Computed values

Ti13O22 (Cmce, No. 64), (100) surface plane by DFT-r2SCAN -> work function 3.32 eV
CaGdO2 (R-3m, No. 166), (10-17) surface plane by DFT-r2SCAN -> work function 3.06 eV
D022 TaGa3, (112) surface plane by DFT (LDA) -> work function 4.65 eV
KSn3Te4 (Cmmm, No. 65), (110) surface plane by r2SCAN+rVV10 -> work function 3.00 eV
Ru2Ir (Cmcm), (001) surface by DFT-r2SCAN -> work function 5.27 eV
Nb2OsB2 (P4/mnc, No. 128), (212) surface plane by DFT-PBEsol -> work function 4.43 eV
hexagonal close-packed Ti, (11-22) surface plane by r2SCAN+rVV10 -> work function 3.76 eV [experiment: Ti (P63/mmc): work function = 4.1 eV (approximate value, photoelectric threshold)]
C40 TaSi2 (P6_422, No. 181), (11-20) surface plane by DFT-r2SCAN -> work function 4.29 eV [experiment: TaSi2 (P6222): work function = 4.71 eV (298 K)]
naquite (FeSi), (110) surface plane, non-spin-polarized by DFT-r2SCAN -> work function 5.23 eV
Ni5B2 (C2/c, No. 15), (110) surface plane, non-spin-polarized by RPBE -> work function 4.49 eV
BaCa2Al2Si2 (Immm), (112) surface by DFT-r2SCAN -> work function 3.35 eV
Zr2PTe2 (R-3m, No. 166), (0001) surface plane by r2SCAN+D4 -> work function 5.15 eV
CeIr2 (Fd-3m, No. 227), (110) surface plane by DFT-r2SCAN -> work function 3.99 eV
SmMn2Si2 (I4/mmm, No. 139), (105) surface plane by DFT-r2SCAN -> work function 3.50 eV
BaCu4S4 (P-3m1, No. 164), (11-21) surface plane by DFT-r2SCAN -> work function 3.29 eV
silver subfluoride (Ag2F) (P-3m1), (0001) surface by r2SCAN+rVV10 -> work function 6.75 eV
Ti5In2C3 (R-3m, No. 166), (01-18) surface plane by DFT-r2SCAN -> work function 3.48 eV
TiGaGe (Cmcm), (151) surface by DFT-r2SCAN -> work function 4.09 eV
Fe2IrB2 (P4/mbm, No. 127), (201) surface plane by DFT-r2SCAN -> work function 4.97 eV
La2Cu2Ag (P4/mbm, No. 127), (201) surface plane by DFT-r2SCAN -> work function 3.00 eV
alpha-MoB, (114) surface plane by DFT-r2SCAN -> work function 4.47 eV
Sc4Sb3 (I-43d, No. 220), (110) surface plane by DFT-r2SCAN -> work function 3.24 eV
AgTe3 (Im-3m, No. 229), (211) surface plane by r2SCAN+rVV10 -> work function 4.81 eV
Pd5InP (P4/mmm, No. 123), (102) surface plane by DFT-r2SCAN -> work function 4.44 eV
ZrPdGa2 (Cmcm, No. 63), (112) surface plane by DFT-r2SCAN -> work function 4.29 eV
NiZnSb2 (P-3m1, No. 164), (01-11) surface plane, non-spin-polarized by DFT-r2SCAN -> work function 4.46 eV
Sc3Bi2S (P-3m1, No. 164), (10-12) surface plane by DFT-r2SCAN -> work function 3.68 eV
CeRu3B2 (P6/mmm, No. 191), (20-21) surface plane by DFT-r2SCAN -> work function 3.71 eV
Co6Al19 (C2/m, No. 12), (100) surface plane, non-spin-polarized by DFT-r2SCAN -> work function 4.06 eV
C15 HfW2, (111) surface plane by DFT-r2SCAN -> work function 3.08 eV
Ba2Ti2O5 (P4/mmm, No. 123), (101) surface plane by DFT-r2SCAN -> work function 2.42 eV
Sc2OsZn (Fm-3m, No. 225), (110) surface plane by r2SCAN+rVV10 -> work function 3.91 eV